- gaseous LaCl2(AsH3), name: (arsine)dichlorolanthanum: ωB97M-V//ωB97X-D3(BJ) (remark: not checked against measurements) adiabatic ionisation energy 5.25 eV